Computed values

C15H18N2 (space group P-1) / r²SCAN+rVV10 / electron effective mass 3.90 mₑ
Cs3Al2H9 (space group P63/mmc) / r2SCAN meta-GGA / electron effective mass 0.52 mₑ
AcMgGeBr (space group R-3m) / r²SCAN+rVV10 / electron effective mass 0.56 mₑ
Li2CaPbCl6 (space group R3) / r2SCAN meta-GGA / electron effective mass 1.30 mₑ
Rb3Ca2Br2Cl5 (space group I4/mmm) / r²SCAN+rVV10 / electron effective mass 0.43 mₑ
CsZn2Br5 (space group P21/m) / r²SCAN+rVV10 / electron effective mass 0.40 mₑ
CuHgF3 (space group P-1) / r2SCAN meta-GGA / electron effective mass 6.90 mₑ
Al2TiBr8 (space group C2/c) / r²SCAN+U+rVV10 / electron effective mass 34.00 mₑ
LiAsF6·3H2O (space group P63mc) / r²SCAN+rVV10 / electron effective mass 0.99 mₑ
Ba2SiTe4 (space group P21/m) / r²SCAN+rVV10 / electron effective mass 0.74 mₑ
KBiCu2S3 (space group P-1) / r2SCAN meta-GGA / electron effective mass 1.80 mₑ
Na3Sr2PaO6 (space group C2/m) / r2SCAN meta-GGA / electron effective mass 19.00 mₑ